formula	case	theory	remark	log10 of the surface mass-transport diffusivity δD in cm³/s at 100 °C (along [010], stoichiometric crystal)	log10 of the surface mass-transport diffusivity δD in cm³/s at 300 °C (along [010], stoichiometric crystal)	log10 of the surface mass-transport diffusivity δD in cm³/s at 400 °C (along [010], stoichiometric crystal)
the Si vacancy on Si-terminated C11b MoSi2(101)	ideal cut, lowest-energy termination	RPBE + transition-state theory with r²SCAN vibrations	the same calculation in r2SCAN missed its lab check on pure metals' adatoms; this ideal face wouldn't be stable in equilibrium; may not be converged with the cell's size	-42.7	-30.9	-27.6